Calculated properties

Formula & Space group & System & Method & Remark & Net magnetic moment [μB/atom] \\
\hline
NiPt2Fe3 (0 1 0) & C2/m, no. 12 & 7.9-Å-thick slab & r2SCAN & - & 1.80 \\
PdPt2Co & R-3m, no. 166 & - & r2SCAN & - & 0.78 \\
Mn2TiO6 & P-31m, no. 162 & - & PBEsol+U & not the ground state & 0.67 \\
copper(II) niobate & - & slab cut parallel to the (100) plane, ≈11-Å-thick layer, indices in the ordered crystal's lattice basis & r2SCAN & not the ground state & 0.11 \\
NiCo2AgF8 & - & slab cut parallel to the (010) plane, ~10 Å thick, indexed on the ordered crystal's axes, outermost F replaced by H & r2SCAN & - & 0.62 \\
AgSnCrSe3 & Cmcm & - & HSE06 & - & 0.50 \\
AuFe2Zr3 & - & slab cut parallel to the (101) plane, ~9 Å thick, indexed on the ordered crystal's axes, outermost Fe replaced by Mn & HSE06 & - & 0.45 \\
Gd2B3C2 (0 1 0) & Cmmm, no. 65 & 6.8-Å-thick slab & PBEsol & - & 2.02 \\
Rh2CrTe4 (0 0 1) & C2/m, no. 12 & 5.9-Å-thick slab & PBEsol & - & 0.35 \\
NiCo8Fe2Mn (0 1 0) & Cmm2, no. 35 & 10.5-Å-thick slab & HSE06 & - & 2.17 \\
GdMg3 (1 1 0) & Fm-3m, no. 225 & 5.1-Å-thick slab & r2SCAN & not the ground state & 2.07 \\
Pd8MnV2 & - & slab cut parallel to the (100) plane, ~13 Å thick, indexed on the ordered crystal's axes, outermost Pd replaced by Ag & PBEsol & doubtful & 0.50 \\
AlFeMnW (1 1 0) & F-43m, no. 216 & 4.1-Å-thick slab & PBEsol+SOC & - & 0.51 \\
InMoO4 (0 1 0) & Cmmm, no. 65 & 13.6-Å-thick slab & r2SCAN & - & 0.17 \\
Co4Rh2Ir (1 0 0) & C2/m, no. 12 & 4.2-Å-thick slab & r2SCAN & - & 1.46 \\
Co3FeY2 (10-10) & P63/mmc, no. 194 & 13.2-Å-thick slab & PBEsol & - & 0.79 \\